## Heusler InAg2Li
r2SCAN, for the best-conducting or the mean polarisation results
lowest plasmon resonance energy (max-conductivity or avg. polarization): 2.60 eV

## AlPtY in #189
r2SCAN, for the best-conducting or the mean polarisation results
lowest plasmon resonance energy (max-conductivity or avg. polarization): 14.66 eV

## AgPoI in #129
r2SCAN+rVV10, for the best-conducting or the mean polarisation results
lowest plasmon resonance energy (max-conductivity or avg. polarization): 3.12 eV

## SnPd2Mg2 in #166
r2SCAN, for the best-conducting or the mean polarisation results
remark: above a zero of ε1 at 2.26 eV that is too damped to count
lowest plasmon resonance energy (max-conductivity or avg. polarization): 13.76 eV

## InSr in #221
r2SCAN, for the best-conducting or the mean polarisation results
lowest plasmon resonance energy (max-conductivity or avg. polarization): 10.04 eV

## NbZr3C2N2 in #166
r2SCAN, for the best-conducting or the mean polarisation results
lowest plasmon resonance energy (max-conductivity or avg. polarization): 2.35 eV

## KZr2CO2 in P-3m1, wavelength: 633, thickness: 10
r2SCAN, for the best-conducting or the mean polarisation results
lowest plasmon resonance energy (max-conductivity or avg. polarization): 1.82 eV
photon energy at which the imaginary part of the interband dielectric function reaches 1 (highest-conductivity polarization or polarization average): 2.27 eV

## HgMgCa in #62
r2SCAN, for the best-conducting or the mean polarisation results
lowest plasmon resonance energy (max-conductivity or avg. polarization): 7.74 eV

## BiPtCa in #62
r2SCAN+rVV10, for the best-conducting or the mean polarisation results
lowest plasmon resonance energy (max-conductivity or avg. polarization): 12.19 eV

## Hg3BClF3 in #8
r2SCAN+rVV10, for the best-conducting or the mean polarisation results
lowest plasmon resonance energy (max-conductivity or avg. polarization): 4.49 eV

## In7Nb2C in #164, wavelength: 633, thickness: 10
PBEsol, for the best-conducting or the mean polarisation results
lowest plasmon resonance energy (max-conductivity or avg. polarization): 12.83 eV

## LiMg2Au in P63/mmc
r2SCAN, for the best-conducting or the mean polarisation results
lowest plasmon resonance energy (max-conductivity or avg. polarization): 8.66 eV